Q: What does rev-vdW-DF2 give for HCHO(a) → HCO(a) + H(a) on the Mo(110) surface with a preadsorbed bromine density of 6.2 atoms/nm² (surface cell area 1.12 nm²)?
A: The dTS(C-H), breaking bond is 1.51 Å, the ν‡ (magnitude of the imaginary frequency, fixed slab) is 914 cm-1, the q_ads(TS), net Bader charge is -1.01 e and the ZPE difference between transition state and initial state is -0.12 eV.